{"formula": "Co3Si", "sg": "P63/mmc", "case": "+1% uniaxial strain along [0001]", "xc": "BEEF-vdW", "computed band gap [eV]": 0.00, "measured": "unstrained Co3Si (phase not stated): band gap 0 eV (metallic, no gap)"}
{"formula": "Ga7AlSe8", "sg": "P3m1", "xc": "r2SCAN+D3(BJ)", "bulk modulus [GPa]": 31}
{"formula": "TaNbN2", "sg": "Pm", "case": "ordered Pm structure with 42% unlike-atom pairs", "xc": "MVS", "computed band gap [eV]": 0.00}
{"formula": "In6GaSb7", "sg": "R3", "xc": "SevenNet-0+D3(BJ) (machine-learned potential)", "formation energy [eV/atom]": -0.04}
{"formula": "TiPtS2Se2", "sg": "Pm", "xc": "LDA", "remark": "doubtful: the gap is so narrow that the bands may be crossed or inverted", "computed smallest direct gap [eV]": 0.234}
{"formula": "CuBiTe3", "sg": "Cmc21", "xc": "PBEsol", "remark": "without LO-TO splitting", "highest zone-center phonon frequency [cm-1]": 187}
{"formula": "TiWS2Se2", "sg": "P-3m1", "xc": "rev-vdW-DF2", "volume [Å³/atom]": 19.6}
{"formula": "Ti5CoSi2", "sg": "P-4m2", "xc": "r2SCAN", "elastic constant C33 [GPa]": 329.8, "elastic constant C44 [GPa]": 36.25, "Poisson's ratio (Hill average)": 0.334, "longitudinal speed of sound in a polycrystal [km/s]": 6.601, "transverse speed of sound in a polycrystal [km/s]": 3.299, "elastic Debye temperature [K]": 453.9}
{"formula": "C14H14N4O6", "sg": "P-1", "case": "+2.4% [010] uniaxial strain", "xc": "HSE06+D3", "longest distance from O to its first shell of neighbours [Å]": 1.268, "mean transverse strain [%]": -0.951}
{"formula": "Zr3TaSn2", "sg": "P-3m1", "xc": "r2SCAN", "density of states within about 0.2 eV of the Fermi level [states/eV per atom]": 0.569, "shear modulus (Hill average) [GPa]": 40.64, "Young's modulus (Hill average) [GPa]": 110.1, "elastic constant C11 [GPa]": 191.2, "elastic constant C12 [GPa]": 104.7, "elastic constant C13 [GPa]": 81.43}
{"formula": "Si3H12AlN", "sg": "R3m", "xc": "LDA", "computed band gap [eV]": 4.05}
{"formula": "Ru2PdNi3GeSi2", "sg": "Ama2", "case": "at 6 GPa", "xc": "r2SCAN", "computed band gap [eV]": 0.00}
{"formula": "Pb2NbO4", "sg": "I4/mmm", "xc": "HSE06", "volume [Å³/atom]": 15.0}
{"formula": "Ge2H12B2N2", "sg": "P2_1/c", "case": "at 1 GPa", "xc": "LDA", "hole mass (harmonic mean over directions) [m_e]": 1.325}
{"formula": "BaLa2CdS5", "sg": "I4/mcm", "case": "on the lattice of BaLa2ZnS5", "xc": "r2SCAN", "mean distance to the nearest neighbour [Å]": 2.668, "mean distance from the Cd site to its 4 nearest neighbours [Å]": 2.419}
{"formula": "MoRu2Ni", "sg": "P4/mmm", "case": "+1.6% uniaxial strain along [100]", "xc": "AM05", "volume [Å³/atom]": 13.0}
{"formula": "MnCo2", "sg": "Fd-3m", "xc": "PBEsol", "elastic constant C44 [GPa]": 94.21, "largest spin moment on one atom [μB]": 3.349, "Poisson's ratio (Hill average)": 0.330, "longitudinal speed of sound in a polycrystal [km/s]": 5.760, "transverse speed of sound in a polycrystal [km/s]": 2.903, "elastic Debye temperature [K]": 428.2}
{"formula": "As2Se3", "sg": "C2/m", "case": "-2% [010] uniaxial strain", "xc": "rev-vdW-DF2", "energy relative to the unstrained cell [meV/atom]": 2.677, "uniaxial stress, positive in tension [GPa]": -1.792}
{"formula": "VWIn", "sg": "P3m1", "xc": "HSE06", "remark": "doubtful: it includes the strain energy of another functional's geometry", "formation energy [eV/atom]": 0.19}
{"formula": "C5H9NO3S", "sg": "P1", "xc": "optB88-vdW", "computed band gap [eV]": 3.94}
{"formula": "C2H6Hg2O6S2", "sg": "C2/c", "case": "at 3 GPa", "xc": "r2SCAN+D3(BJ)", "mean electron effective mass [m_e]": 0.66}
{"formula": "ScAlO3", "sg": "R-3", "xc": "AM05", "computed smallest direct gap [eV]": 4.741}
{"formula": "CsCl-type MgO", "case": "at 8 GPa", "xc": "r2SCAN", "hole mass (harmonic mean over directions) [m_e]": 1.082}
{"formula": "SrFe2O4", "sg": "Imma", "xc": "vdW-DF-cx", "net magnetic moment [μB/atom]": 0.00}